Calculated properties

Crystal	Symmetry	Case	Method	Remark	Result
W2C	P-31m	In on C's site, the lowest of the inequivalent sites, rich limits set by the pure elements or spontaneous vacancies, ignoring other compounds	PBEsol on r2SCAN geometries	not checked against measurements	In impurity formation energy in the W-rich limit, referenced to bulk In 7.36 eV; In impurity formation energy in the C-rich limit, referenced to bulk In 7.57 eV
amorphous 1:4:1 indium-gallium-zinc oxide	-	In atom (bonded to 6 O at 2.04 to 2.61 Å), defect-free, quenched sample 6	HSE06 on r2SCAN geometries	such values missed their lab check, which had only other elements; a learned potential made the glass	¹¹⁵In nuclear quadrupole coupling constant (C_Q) 252 MHz
hydroxylated monoclinic HfO2 (-111) facet with 2.3 terminal OH and 2.3 μ-OH groups per nm²	-	Cl atom (in Cl4Ta; bonded to Ta; one of 2 alike) of the adsorbed product of the step O-H* + TaCl5 → O-TaCl4* + HCl, coverage 0.76 per nm²	r2SCAN ΔSCF on r2SCAN+rVV10 geometries	not checked against measurements; the product may have lower forms	core-level Cl 2p3/2 binding-energy shift relative to Cl bonded to Ta in gaseous TaCl5, a mean over 5 such atoms -2.34 eV; initial-state effect on the chlorine 2p3/2 binding-energy shift with respect to Cl bound to Ta in gas-phase TaCl5, an average over 5 such atoms -1.41 eV; CLS_FS of Cl 2p3/2 with respect to Cl bonded to Ta in gaseous TaCl5, a mean over 5 such atoms -0.93 eV
SiCl3OH on Si-terminated tetragonal WSi2(112) with 12.9 preadsorbed O atoms per nm²	-	1.24 nm² cell	RPBE//rev-vdW-DF2	the same calculation in rev-vdW-DF2 missed its lab check on clean surfaces; the surface itself rearranges; it may split as it lands; may include a further rebuilding of the surface; it binds differently on the clean surface	ΔΔE_ads vs. clean surface (positive = weaker binding) -0.15 eV
the reaction Ru(cymene)(chd)* → Ru(cyclo[C(CH(CH3)2)CHCHC(CH2)CHCH])(chd)* + H* on Ru(0001) precovered with 5.0 O per nm²	-	1.59 nm² cell, chd: 1,3-cyclohexadiene, cymene: p-cymene	harmonic transition-state theory on optB88-vdW//rev-vdW-DF2	the same calculation in rev-vdW-DF2 missed its lab check on clean surfaces' barriers; may be too fast, as any rise to the separated fragments isn't counted	log10 k_f(200 °C) in s⁻¹ 7.0; log10 k_f(300 °C) in s⁻¹ 8.0; log10 k_f(400 °C) in s⁻¹ 8.7
initially bare cubic TaN(100), after adsorbing 20.8 O per nm²	-	reaction 1/2 O2(g) → O(surface), 0.77 nm² cell	rev-vdW-DF2//r2SCAN+rVV10	not checked against measurements; a rebuilt layer, which a real surface needn't reach; r2SCAN+rVV10's magnetism here may be an artefact; the slab may be too thin; the starting surface has a lower form	mean reaction energy between zero coverage and this coverage -4.11 eV; mean energy change of the reaction on going from 15.6 nm⁻² to this coverage -4.23 eV
AlIr	Pm-3m, no. 221	substitutional Ti on the Ir sublattice at an anti-phase boundary on (110), with a shift of 1/2[1-11], after sliding sideways from the ideal structure	r2SCAN meta-GGA	-	Bader charge on Ti at the site closest to the fault plane 1.00 e; nearest-neighbor distance of Ti on the site nearest the fault plane 2.636 Å; titanium Bader net charge away from the fault (bulk-like site) 0.85 e; nearest-neighbor distance of Ti far from the fault 2.622 Å; relaxation volume Ω_rel in the bulk-like region distant from the fault 3.6 Å3
HfSiO4 in the amorphous state	-	reaction Hf-O + HBr → Hf-Br + H-O of one molecule with one Hf-O bond, at one 2.17 Å bond picked as typical, with the attacked Hf bonded to 6 O, and the leaving O to 3 Hf at angles of 104° and 121° to the bond	r2SCAN on r2SCAN+rVV10 geometries	the same calculation in r2SCAN+rVV10 missed its lab check on reaction energies; a learned potential made the glass; other bonds change too; the search is unsure in glasses with a metal; the molecule falls apart with no barrier	reaction energy relative to the gas-phase molecule and the pristine glass (negative = exothermic) 0.94 eV
amorphous In-Ga oxide (In:Ga = 2:1)	-	Ga atom (bonded to 5 O; 3.47 Å from the defect) at an O vacancy (charge +2; the missing O was bonded to 2 In and 1 Ga; nearest metals Ga at 2.6 Å, In at 2.6 Å, In at 2.8 Å, In at 3.2 Å and In at 3.4 Å)	r2SCAN meta-GGA	not checked against measurements; a learned potential made the glass; includes a lasting rearrangement of the glass; without the cell's charged background, about 0.2 eV higher per unit of positive charge; with the core hole its sign may differ	initial-state Ga 1s binding energy relative to the average for gallium in the defect-free film 0.03 eV; initial-state ΔBE(Ga 1s) vs. the same atom without the defect 0.09 eV
amorphous indium zinc oxide with an atomic In:Zn ratio of 1:1	-	O atom (bonded to 3 In; 2.97 Å from the defect) at interstitial H (charge -1; as H on metal; nearest metals In at 1.8 Å, In at 2.7 Å, Zn at 2.9 Å, In at 2.9 Å and Zn at 3.5 Å)	LAK on r2SCAN geometries	such values missed their lab check; a learned potential made the glass; the structure isn't a minimum in HSE06; usually not the lowest form at this charge	¹⁷O NMR quadrupolar coupling parameter C_Q 4.07 MHz
boron nitride	F-43m, no. 216	Be dopant on a B site neighboring a N monovacancy (Be_B–V_N), charge 0, atom: N with 3 B at 1.52 to 1.54 Å and 1 Be at 1.63 Å, 1.6 Å from the defect	r2SCAN ΔSCF	such values missed their lab check	N 1s core-level shift relative to the perfect crystal -0.95 eV; initial-state term of ΔE_B(N 1s) (defective minus perfect crystal) -1.04 eV; screening contribution to the N 1s binding-energy shift with respect to the pristine crystal 0.09 eV
short-circuited RuO2(100)/Pca2_1-Hf0.5Zr0.5O2(001)/RuO2(100) heterostructure with each electrode terminated by its O plane	-	8 cation planes thick, ordered alloy, rutile RuO2 strained to fit the film, abrupt single-domain model, polarization counted from cubic fluorite, with 1/2 N added for each outermost cation at its top interface, polarized toward the top interface	PBEsol on r2SCAN+rVV10 geometries	not checked against measurements; sensitive to spin	out-of-plane electric field E_z inside the film (negative if antiparallel to P) -1.7 MV/cm
α-cristobalite SiO2(101) surface with 4.9 single silanol groups/nm²	-	reaction O-AlMe2* + H2O2 → O-AlMe(OMe)* + H2O (oxidant's insertion; following O-H* + AlMe3 → O-AlMe2* + CH4; the grafted Al is bonded to one O and one OH of the surface), 1.63 nm² cell	RPBE//r2SCAN+rVV10	not checked against measurements; a lower path may exist	energy barrier relative to the adsorbed reactants 0.18 eV; E(TS) − E(separated reactants) -0.15 eV; E_a,rev from an intermediate 4.35 eV; overall energy barrier including desorption (largest rise from any state to a subsequent one) 0.90 eV
breaking of the Ge-O bond in a cluster model of GeO2, Ge(OGeH3)(OH)2-OGeH3, by HF with H3O⁺ participation in the aqueous phase	-	3 further explicit waters, etchant at 1 mol/L, its parts already together, associative path	ωB97M-V/SMD//B3LYP-D4	this method missed its lab check	free energy of the pre-reaction complex with respect to the isolated reactants at 25 °C 18.0 kJ/mol; relative Gibbs energy of TS1 (Ge-F bond forming and H transfer, 25 °C, separated reactants taken as zero) 27.0 kJ/mol; ΔG for forming the first intermediate, an adduct, from the separate reactants at 25 °C 0.8 kJ/mol; Gibbs free energy of the second intermediate (adduct) relative to the separated reactants at 25 °C -1.3 kJ/mol; G_rel(TS2) at 25 °C (Ge–O bond rupture, isolated reactants = 0) 12.6 kJ/mol; Gibbs free energy of the product complex relative to the separated reactants at 25 °C 7.5 kJ/mol
m-zirconia	-	Mn dopant on a Zr site (Mn_Zr), net spin 3 μB at charge 0 and 4 μB at charge -1	DD-r2SCAN + one-dimensional multiphonon theory with HSE06 coupling	the host also self-traps holes; from an extrapolated curve; other routes probably dominate; depends on where the coupling is taken; such values missed their lab check badly, and real capture can be far faster	hole trapping cross-section at 300 K, direct multiphonon mechanism, trap charge -1 before capture 6.7e-17 cm²
Si–O bond cleavage in SiF3-OSiH3 (a cluster model of SiO2) by F⁻ in aqueous solution	-	3 further explicit waters, etchant at 1 mol/L, associative path	r2SCAN-D4/SMD//B3LYP-D4	this method missed its lab check	Gibbs free energy barrier at 25 °C (largest rise from the reactants or any preceding minimum) 26.5 kJ/mol; log10 of the Eyring rate constant per bond (s⁻¹) at 25 °C and 1 M etchant 8.2
Ga2O3 in the amorphous state	-	O atom (bonded to 3 Ga; 3.12 Å from the defect) at an O vacancy holding two H (charge +2; as one H on metal and a hydroxyl; the missing O was bonded to 3 Ga; nearest metals Ga at 1.8 Å, Ga at 1.8 Å, Ga at 2.3 Å, Ga at 2.9 Å and Ga at 3.3 Å)	HSE06 on r2SCAN geometries	such values missed their lab check; a learned potential made the glass	¹⁷O NMR quadrupolar coupling parameter C_Q 5.94 MHz
HI dissociation (HI* → H* + I*) on TaSi2(10-12), Si terminated, at an I precoverage of 6.5 per nm²	-	1.53 nm² cell	rev-vdW-DF2	the barrier may be too high, as the path starts above the reactants' lowest state; the layer rearranges into a higher form than its reference, and a lower one may exist; the search may have missed a lower arrangement of the layer	TS I···H distance (bond cleavage) 2.15 Å; modulus of the imaginary harmonic frequency of the transition structure on a rigid slab 483 cm^-1; net charge on the adsorbate at the saddle point (Bader partitioning) -0.66 e; ΔZPE‡ (forward) -0.04 eV
BN monolayer on a polar CuInP2Se6 monolayer	-	√7×√7 on 1×1 cells, rotated by 19°, the polar layer strained to fit, as the polar layer's dipole switches from away from BN to toward it	optB86b-vdW	not checked against measurements; sensitive to the choice of valence shells	energy change ΔE -0.96 meV Å⁻²
gaseous TaH2Cl3	-	name: trichlorodihydridotantalum	binary-encounter-Bethe (BEB) theory on G0W0 levels//ωB97X-D3(BJ)	not checked against measurements	total electron-impact ionization cross section at 100 eV 14.8 Å²; total electron-impact ionization cross section at 200 eV 11.4 Å²; total electron-impact ionization cross section at 500 eV 6.56 Å²; total electron-impact ionization cross section at 1000 eV 3.94 Å²
Si0.5Ge0.5(100)-(2×1):Cl surface with one Cl bonded to each dimer atom	-	recoil ejection of SiCl from the surface, kick along the outward normal to the group SiCl as a whole, which has 2 Si-Si and 1 Si-Ge bonds to the surface and whose Si lies 2.10 Å below the highest atom, 1.22 nm² cell at 0 K, one trajectory after a recoil of 8.721 eV	r2SCAN molecular dynamics	-	Δz(SiCl, t = 10.03 fs) 0.51 Å; Δz(SiCl, t = 21 fs) 1.01 Å; Δz(SiCl, t = 35.45 fs) 1.54 Å; Δz(SiCl, t = 53.68 fs) 2.08 Å; Δz(SiCl, t = 72.28 fs) 2.54 Å; Δz(SiCl, t = 94.2 fs) 3.02 Å
H* on Ir(111) precovered with 1.9 hfac/nm²	-	1.61 nm² cell, hfac: hexafluoroacetylacetonate	rev-vdW-DF2	this method missed its lab check on clean surfaces	E_form (ref. H2(g)) -0.47 eV
cubic indium phosphide	F-43m, no. 216	Cd dopant on an In site neighboring antisite P on the In sublattice (Cd_In–P_In), charge +1, atom: Cd with 4 P at 2.52 to 2.67 Å, part of the defect	r2SCAN meta-GGA	-	ground-state partial charge on cadmium from Bader analysis 0.61 e
the Pd3Si-terminated Fe2P-type Pd2Si(0001) / 7.4 F atoms per nm² / Pd3Si2-terminated Fe2P-type Pd2Si(0001) junction	-	listed from the bottom up, close-packed rows parallel, the two leads twinned	PBEsol + Landauer transport	the same calculation in r2SCAN missed its lab check on sharp joins of pure metals; an idealized interface; may not be converged; a lower structure may exist	RA 2.96 fΩ m²; 1 − T̄ (T̄ = mean electron transmission probability) 58.3 %; Landauer conductance divided by cross-sectional area 0.1972 ×10¹⁵ S/m²
antipolar Pbca polymorph of HfO2 containing 12.5% gadolinium in its cation sublattice and 6.25% fluorine in its anion sublattice	-	stress-free, one quasi-random Hf28Gd4O60F4 cell	r2SCAN+rVV10	-	effective coordination number of F 2.8; mean F bond length 2.231 Å
Mn substituting for Al at the coincidence interface of Al3Sc(111) with Si-terminated 3C-SiC(111)	-	one solute atom per 1.16 nm², matched at 4:13 surface cells, rotated by 13.9°, SiC strained by 4.1% and 4.1%	r2SCAN meta-GGA	not checked against measurements; an idealized interface, with no sites tried inside the SiC	lowest segregation energy, referenced to a substitutional site in bulk Al3Sc (negative values favour segregation) -0.38 eV
β-Si3N4(0001) with surface densities of 6.0 nm⁻² for NH2 and 6.0 nm⁻² for NH	-	band of the Si-N stretch of NH2 bonded to Si (one mode per cell) at the reacting site after the step N-H* + N-HfCl3* → (N)2HfCl2* + HCl (earlier: HfCl4 binds at N-H and loses Cl as HCl), 1.5 nm² cell	GGA-PBEsol	another conformer than in r2SCAN+rVV10; the product may have lower forms	average length of the stretching bonds 1.704 Å
amorphous indium gallium oxide with an atomic In:Ga ratio of 1:1	-	In atom (bonded to 6 O; to 5 O without the defect; 2.67 Å from the defect) at an O vacancy holding two H (charge +2; as one H on metal and a hydroxyl; the missing O was bonded to 2 In and 2 Ga; nearest metals Ga at 2.0 Å, In at 2.3 Å, Ga at 2.3 Å, In at 3.0 Å and In at 3.3 Å)	r2SCAN meta-GGA	not checked against measurements; a learned potential made the glass; without the cell's charged background, about 0.2 eV higher per unit of positive charge; with the core hole its sign may differ	initial-state In 1s binding energy relative to the average for indium in the defect-free film -0.11 eV; initial-state ΔBE(In 1s) vs. the same atom without the defect -0.01 eV
amorphous 1:3:2 indium-gallium-zinc oxide	-	O atom (bonded to 2 Ga and 1 Zn; 3.26 Å from the defect) at interstitial H (charge -1; as H on metal; nearest metals Zn at 1.7 Å, Zn at 1.7 Å, Ga at 2.6 Å, Ga at 3.0 Å and Zn at 3.6 Å)	r2SCAN meta-GGA	such values missed their lab check; a learned potential made the glass; usually not the lowest form at this charge	¹⁷O NMR quadrupolar coupling parameter C_Q -3.76 MHz; quadrupolar asymmetry 0.78
amorphous InGaZnO4 of low density (5.24 g/cm³)	-	In atom (neighbours O at 2.06, 2.15 and 2.21 Å; nearest metal In at 3.29 Å; 2.86 Å from the defect) with the most spin in its sphere at an O vacancy holding one H (charge 0; as H on metal; the missing O was bonded to 2 In and 1 Ga; nearest metals Ga at 1.9 Å, In at 2.3 Å, In at 2.4 Å, In at 2.9 Å and Ga at 3.2 Å)	LAK on r2SCAN geometries	a learned potential made the glass; this form is never the stable one in HSE06	s-projected atomic spin population (PAW sphere) 0.217 electrons; α minus β p-electron population in the atom's PAW sphere 0.055 electrons; d spin density integrated over the atom's PAW sphere 0.001 electrons
V_Mo in the near-interface region of amorphous SiO2 on a MoS2 monolayer	-	3.1 Å into the monolayer MoS2 from interface 1, at a site bonded to 6 S	HSE06+D3(BJ)	one site in one model; the carrier is trapped on other atoms nearby	net spin moment of the cell at charge -3 1 μ_B; closest S–S distance across the vacancy at charge -3 2.02 Å; largest atomic Hirshfeld spin population, on Mo, charge state -3 0.32 μ_B
β-Ga2O3 (C2/m) with I on 5.56% of the O sites (3.2×10²¹ cm⁻³)	-	periodic array of neutral dopants, site beside 3 Ga (1 of them tetrahedral), at the undoped r2SCAN lattice, no spin-orbit coupling	HSE06 on r2SCAN geometries	not checked against measurements; the mass is rough, as the band is strongly mixed	band velocity renormalization v/v_undoped at the Fermi surface (corrected for Brillouin-zone folding) 0.95